First-principles data

Task: estimate the r2SCAN+U+rVV10 result for monoclinic MnCoKCl5 (C2/c).
Answer: mean spins with what they induce (Co) 3 μB and mean spins with what they induce (Mn) 5 μB

Q: What does r2SCAN+rVV10 give for monoclinic YLiI4 (P2/m)?
A: The mean electron effective mass is 0.82 m_e.